Computed values

| Formula | System | Functional | Remark | Lower limit of log10 of the uptake rate on Cu(111) over that on ZrO2 (150 °C) | Lower limit of log10 of the uptake rate on Cu(111) over that on ZrO2 (250 °C) | Lower limit of log10 of the uptake rate on Cu(111) over that on ZrO2 (350 °C) | Upper limit of log10 of the uptake rate on Cu(111) over that on ZrO2 (150 °C) | Upper limit of log10 of the uptake rate on Cu(111) over that on ZrO2 (250 °C) | Upper limit of log10 of the uptake rate on Cu(111) over that on ZrO2 (350 °C) |
|---|---|---|---|---|---|---|---|---|---|
| bare Cu(111) surface against a hydroxylated ZrO2(-111) surface of the monoclinic phase, with 4.5 bridging OH per nm² | initial uptake of HfCl4 after the inhibitor pyridine (100 Pa; a full layer wherever it stays), precursor gas at 10 Pa | transition-state theory on optB88-vdW//r²SCAN+rVV10 (no better than guessing on published processes) | r2SCAN+rVV10 missed its lab check on sticking probabilities; first steps on ideal surfaces, not a film's selectivity; the limits are for a further step that takes 1 s or no time; this approach missed its lab check on selectivity; uptake on Cu(111) is rough; uptake on ZrO2 may be too high | -8.1 | -9.6 | -10.6 | 0.0 | 0.0 | 0.0 |